First-principles data

Task: estimate the DFT (LDA) result for SnGe₃SeTe₃ in Pm.
Answer: ΔEf -0.11 eV/atom

Task: estimate the PET-OMAD-S+D3(BJ) (machine-learned potential) result for BSeCl in Amm2 (+2% [010] uniaxial strain, lateral dimensions fixed) (remark: doubtful: it relaxed to a cell whose proportions differ from the given one's by over 8%; without LO-TO splitting).
Answer: highest-frequency Γ mode without LO–TO splitting 990 cm-1